HISS gives a (110) film of Ca-Nb-Rh compound CaNbRh2 (around 9 Å in thickness, indices relative to the ordered structure's axes, outermost Ca exchanged for Sr) a DOS within ~0.2 eV of EF of 0.510 states/eV per atom.
DFT-HSE06 predicts that a (001) film of Ni-Au compound NiAu2 (approx. thickness 13 Å, Ag instead of the outermost Au) has a DOS within ~0.2 eV of EF of 0.270 states/eV per atom, a near-EF spin polarization of -2.05 % and a largest local spin magnetic moment μ_spin of 1.008 μ_B.